Simulation summary

When Ruddlesden-Popper Sr4Ti3O10 with 2 Al for Ti and 1 O vacancy in 2 formula units (lowest arrangement found, stress-free, space group Amm2, the ideal Ruddlesden-Popper cell's axes a ≤ b, single domain at 0 K and fixed strain) is calculated with r2SCAN+rVV10 with PBEsol's Born charges and ε∞ (remark: this method missed its lab check), the isotropic average of the static dielectric tensor is 38.5, the static dielectric constant along a is 45.6, the static ε$_r$ along b is 45.6 and the static relative permittivity along the c axis is 24.2.